decomposition AlH(CH3)* → Al(CH3)* + H* over Al-terminated γ-TiAl(110) / optB88-vdW//rev-vdW-DF2 (remark: the same calculation in rev-vdW-DF2 missed its lab check; no saddle, as the path falls straight to the products) / maximum energy along the proposed reaction path, relative to the adsorbed reactant 0.07 eV
dissociation of adsorbed SiH3OC(CH3)(CHC(CH3)(O)) into acac* and SiH3* on Rh(111), acac: acetylacetonate / optB88-vdW//rev-vdW-DF2 (remark: the same calculation in rev-vdW-DF2 missed its lab check; a lower, chelated state may have been missed; the barrier may be far too high, as the path may not begin at the reactant's lowest pose; it probably has a faster way to split; no saddle was found on the path; a reactant or product has no intact minimum; further bonds break past the saddle) / maximum energy along the proposed reaction path, relative to the adsorbed reactant 0.82 eV
the reaction Ru(CH3)(CO)2* → Ru(CO)2* + CH3* on Ru(0001) / rev-vdW-DF2 (remark: this method missed its lab check; no saddle, as the path falls straight to the products) / maximum energy along the proposed reaction path, relative to the adsorbed reactant 0.59 eV
loss of one O atom from adsorbed MoO2Br to the Mo(321) surface, leaving MoOBr* and O* / optB88-vdW//rev-vdW-DF2 (remark: the same calculation in rev-vdW-DF2 missed its lab check; no saddle was found on the path) / maximum energy along the proposed reaction path, relative to the adsorbed reactant 0.55 eV
the reaction CHOH* → COH* + H* on Al/Co-terminated CoAl(110) / optB88-vdW//rev-vdW-DF2 (remark: the same calculation in rev-vdW-DF2 missed its lab check; no saddle, as the path falls straight to the products) / maximum energy along the proposed reaction path, relative to the adsorbed reactant 0.03 eV
ligand dissociation Ir(CH3C(O)CC(CH3)O)(C2H4)2* → Ir(C2H4)2* + CH3C(O)CC(CH3)O* on the (111) facet of Ir / rev-vdW-DF2 (remark: this method missed its lab check; no saddle, as the path falls straight to the products; the top lies below the separated reactants or products) / maximum energy along the proposed reaction path, relative to the adsorbed reactant -0.05 eV
the reaction MoCl3* → MoCl2* + Cl* on Mo/Si-terminated tetragonal MoSi2(110) / r2SCAN+rVV10//rev-vdW-DF2 (remark: the same calculation in rev-vdW-DF2 missed its lab check; no saddle, and the path may rise further) / maximum energy along the proposed reaction path, relative to the adsorbed reactant 0.05 eV
reaction AlH2(Cp)* → AlH2* + (Cp)* on Al/Ni-terminated NiAl(110) / optB88-vdW//rev-vdW-DF2 (remark: the same calculation in rev-vdW-DF2 missed its lab check; no saddle was found on the path) / maximum energy along the proposed reaction path, relative to the adsorbed reactant 0.61 eV / maximum energy along the proposed reaction path, relative to the gas-phase reactant -1.33 eV
elementary step Al(CH3)Br2* + * → AlBr2* + CH3* on Al-terminated Al3Ta(110) / r2SCAN+rVV10//rev-vdW-DF2 (remark: the same calculation in rev-vdW-DF2 missed its lab check; no saddle, and the path may rise further; the top lies below the separated reactants or products) / maximum energy along the proposed reaction path, relative to the adsorbed reactant 0.48 eV / maximum energy along the proposed reaction path, relative to the gas-phase reactant -1.73 eV